Crystal & Symmetry & Functional & Result & expt. \\
\hline
monoclinic ordered In$_{0.5}$Al$_{0.5}$Se & No. 8 & r2SCAN+rVV10 shifted to the HSE06 gap & refractive index in the long-wavelength limit 2.93; electronic dielectric constant 8.57; index of refraction at 589 nm 3.81; long-wavelength Δn 0.282; Δn at 589 nm 0.941; absorption threshold for vertical transitions at α = 1 μm⁻¹ 1.95 eV & - \\
monoclinic BaSrPtO$_{3}$ & No. 12 & r2SCAN shifted to the HSE06 gap & refractive index in the long-wavelength limit 2.27; electronic dielectric constant 5.13; index of refraction at 589 nm 2.41; long-wavelength Δn 0.182; Δn at 589 nm 0.266; absorption threshold for vertical transitions at α = 1 μm⁻¹ 2.71 eV & - \\
tetragonal Rb$_{2}$NaHfOF$_{5}$ & No. 107 & r2SCAN shifted to the HSE06 gap & refractive index in the long-wavelength limit 1.52; electronic dielectric constant 2.32; index of refraction at 589 nm 1.54; long-wavelength Δn 0.072; Δn at 589 nm 0.077; V-number 72 & - \\
hexagonal cesium tetragermanate & No. 176 & r2SCAN shifted to the HSE06 gap & refractive index in the long-wavelength limit 1.76; electronic dielectric constant 3.09; index of refraction at 589 nm 1.78; long-wavelength Δn 0.043; Δn at 589 nm 0.046; V-number 49 & - \\
gallium nitride & - & r2SCAN shifted to the HSE06 gap & refractive index in the long-wavelength limit 2.22; electronic dielectric constant 4.94; index of refraction at 589 nm 2.29; long-wavelength Δn 0.026; Δn at 589 nm 0.030; V-number 22 & refractive index 2.6 (wurtzite, at 360 nm, near band-gap wavelength), electronic permittivity 5.35 (wurtzite, high-frequency) \\
monoclinic NaZnAsSe$_{3}$ & No. 11 & r2SCAN+rVV10 shifted to the HSE06 gap & refractive index in the long-wavelength limit 3.02; electronic dielectric constant 9.15; index of refraction at 589 nm 3.84; long-wavelength Δn 0.658; Δn at 589 nm 1.560; absorption threshold for vertical transitions at α = 1 μm⁻¹ 2.01 eV & - \\
Ca(HSeO3)2·H2O & P-1 & r2SCAN shifted to the HSE06 gap & refractive index in the long-wavelength limit 1.72; electronic dielectric constant 2.96; index of refraction at 589 nm 1.74; long-wavelength Δn 0.073; Δn at 589 nm 0.078; V-number 44 & - \\
CsPbF5 & Imma & r2SCAN shifted to the HSE06 gap & refractive index in the long-wavelength limit 1.49; electronic dielectric constant 2.23; index of refraction at 589 nm 1.51; long-wavelength Δn 0.046; Δn at 589 nm 0.050; V-number 42 & - \\
LiTlPb2Cl6 & R3 & r2SCAN+rVV10 shifted to the HSE06 gap & refractive index in the long-wavelength limit 1.99; electronic dielectric constant 3.98; index of refraction at 589 nm 2.07; long-wavelength Δn 0.024; Δn at 589 nm 0.025; V-number 19 & - \\
triclinic C$_{13}$H$_{10}$Cl$_{5}$NO & No. 2 & r2SCAN+rVV10 shifted to the HSE06 gap & refractive index in the long-wavelength limit 1.80; electronic dielectric constant 3.25; index of refraction at 589 nm 1.85; long-wavelength Δn 0.304; Δn at 589 nm 0.341; V-number 23 & - \\
cubic RaSnO$_{3}$ & No. 221 & r2SCAN shifted to the HSE06 gap & refractive index in the long-wavelength limit 2.07; electronic dielectric constant 4.27; index of refraction at 589 nm 2.20; absorption threshold for vertical transitions at α = 1 μm⁻¹ 2.24 eV; calculated absorption threshold measured from the band-gap energy 0.20 eV; absorption threshold for vertical transitions at α = 10 μm⁻¹ 5.46 eV & - \\
trigonal SrMn$_{2}$F$_{6}$ & No. 162 & r2SCAN+U shifted to the HSE06 gap & refractive index in the long-wavelength limit 1.45; electronic dielectric constant 2.11; index of refraction at 589 nm 1.46; long-wavelength Δn 0.014; Δn at 589 nm 0.015; V-number 80 & - \\
KYAs2O7 & C2 & r2SCAN shifted to the HSE06 gap & refractive index in the long-wavelength limit 1.68; electronic dielectric constant 2.83; index of refraction at 589 nm 1.70; long-wavelength Δn 0.017; Δn at 589 nm 0.017; V-number 53 & - \\
triclinic C$_{10}$H$_{15}$Br$_{2}$N$_{3}$Zn & No. 2 & r2SCAN+rVV10 shifted to the HSE06 gap & refractive index in the long-wavelength limit 1.74; electronic dielectric constant 3.04; index of refraction at 589 nm 1.79; long-wavelength Δn 0.201; Δn at 589 nm 0.232; V-number 22 & - \\
F6 H2 Na1 Pu1 & No. 14 & r2SCAN shifted to the HSE06 gap & refractive index in the long-wavelength limit 1.44; electronic dielectric constant 2.06; index of refraction at 589 nm 1.44; long-wavelength Δn 0.049; Δn at 589 nm 0.049; V-number 84 & - \\
monoclinic PbGe(PO$_{4}$)$_{2}$ & No. 15 & r2SCAN shifted to the HSE06 gap & refractive index in the long-wavelength limit 1.77; electronic dielectric constant 3.15; index of refraction at 589 nm 1.80; long-wavelength Δn 0.031; Δn at 589 nm 0.032; V-number 50 & - \\
K2P2S6 & Immm & r2SCAN+rVV10 shifted to the HSE06 gap & refractive index in the long-wavelength limit 2.11; electronic dielectric constant 4.45; index of refraction at 589 nm 2.21; long-wavelength Δn 0.207; Δn at 589 nm 0.259; absorption threshold for vertical transitions at α = 1 μm⁻¹ 2.91 eV & - \\
orthorhombic lead bismuth oxyiodide & No. 63 & r2SCAN shifted to the HSE06 gap & refractive index in the long-wavelength limit 2.45; electronic dielectric constant 6.00; index of refraction at 589 nm 2.59; long-wavelength Δn 0.123; Δn at 589 nm 0.148; V-number 14 & - \\
tetragonal AcBiO$_{4}$ & No. 88 & r2SCAN shifted to the HSE06 gap & refractive index in the long-wavelength limit 2.12; electronic dielectric constant 4.51; index of refraction at 589 nm 2.25; long-wavelength Δn 0.036; Δn at 589 nm 0.024; absorption threshold for vertical transitions at α = 1 μm⁻¹ 2.71 eV & - \\
monoclinic Rb$_{3}$Rh$_{2}$IrSe$_{6}$ & No. 12 & r2SCAN shifted to the HSE06 gap & refractive index in the long-wavelength limit 3.02; electronic dielectric constant 9.10; index of refraction at 589 nm 3.97; long-wavelength Δn 0.626; Δn at 589 nm 1.321; absorption threshold for vertical transitions at α = 1 μm⁻¹ 1.95 eV & - \\
tetragonal Ag$_{2}$FeGeS$_{4}$ & No. 82 & r2SCAN shifted to the HSE06 gap & refractive index in the long-wavelength limit 2.53; electronic dielectric constant 6.38; index of refraction at 589 nm 2.82; long-wavelength Δn 0.038; Δn at 589 nm 0.131; absorption threshold for vertical transitions at α = 1 μm⁻¹ 2.20 eV & - \\
rhombohedral RbTlGa$_{2}$Cl$_{8}$ & No. 148 & r2SCAN+rVV10 shifted to the HSE06 gap & refractive index in the long-wavelength limit 1.73; electronic dielectric constant 2.98; index of refraction at 589 nm 1.75; long-wavelength Δn 0.017; Δn at 589 nm 0.018; V-number 39 & - \\
triclinic C$_{10}$H$_{9}$N$_{3}$OS & No. 2 & r2SCAN+rVV10 shifted to the HSE06 gap & refractive index in the long-wavelength limit 1.87; electronic dielectric constant 3.51; index of refraction at 589 nm 1.95; long-wavelength Δn 0.543; Δn at 589 nm 0.641; V-number 14 & - \\
orthorhombic BaZnS$_{2}$ & No. 62 & r2SCAN+rVV10 shifted to the HSE06 gap & refractive index in the long-wavelength limit 2.28; electronic dielectric constant 5.20; index of refraction at 589 nm 2.38; long-wavelength Δn 0.058; Δn at 589 nm 0.058; V-number 17 & - \\
C14H10O4S2 & C2/c & r2SCAN+rVV10 shifted to the HSE06 gap & refractive index in the long-wavelength limit 1.89; electronic dielectric constant 3.57; index of refraction at 589 nm 1.96; long-wavelength Δn 0.285; Δn at 589 nm 0.331; V-number 15 & - \\
CsBaSiO3(OH) & P21 & r2SCAN shifted to the HSE06 gap & refractive index in the long-wavelength limit 1.64; electronic dielectric constant 2.70; index of refraction at 589 nm 1.66; long-wavelength Δn 0.017; Δn at 589 nm 0.018; V-number 55 & - \\
Cs2BaNpSe4 & P2/m & r2SCAN+rVV10 shifted to the HSE06 gap & refractive index in the long-wavelength limit 2.22; electronic dielectric constant 4.95; index of refraction at 589 nm 2.45; long-wavelength Δn 0.169; Δn at 589 nm 0.331; absorption threshold for vertical transitions at α = 1 μm⁻¹ 1.97 eV & - \\
orthorhombic Na$_{2}$(H$_{2}$SeO$_{3}$)(SeO$_{4}$)·H$_{2}$O & No. 36 & r2SCAN shifted to the HSE06 gap & refractive index in the long-wavelength limit 1.64; electronic dielectric constant 2.68; index of refraction at 589 nm 1.66; long-wavelength Δn 0.040; Δn at 589 nm 0.043; V-number 50 & - \\
monoclinic RbCrCl$_{3}$ & No. 15 & r2SCAN+U+rVV10 shifted to the HSE06 gap & refractive index in the long-wavelength limit 1.71; electronic dielectric constant 2.93; index of refraction at 589 nm 1.74; long-wavelength Δn 0.042; Δn at 589 nm 0.045; V-number 39 & - \\
monoclinic BaAs$_{2}$F$_{8}$ & No. 12 & r2SCAN+rVV10 shifted to the HSE06 gap & refractive index in the long-wavelength limit 1.62; electronic dielectric constant 2.62; index of refraction at 589 nm 1.64; long-wavelength Δn 0.096; Δn at 589 nm 0.103; V-number 52 & - \\
RbCuTiS3 & P21/m & r2SCAN shifted to the HSE06 gap & refractive index in the long-wavelength limit 2.78; electronic dielectric constant 7.75; index of refraction at 589 nm 3.35; long-wavelength Δn 0.624; Δn at 589 nm 1.250; absorption threshold for vertical transitions at α = 1 μm⁻¹ 1.16 eV & - \\
triclinic C$_{14}$H$_{26}$MnO$_{20}$S$_{2}$ & No. 2 & r2SCAN+U+rVV10 shifted to the HSE06 gap & refractive index in the long-wavelength limit 1.66; electronic dielectric constant 2.75; index of refraction at 589 nm 1.69; long-wavelength Δn 0.251; Δn at 589 nm 0.284; V-number 28 & - \\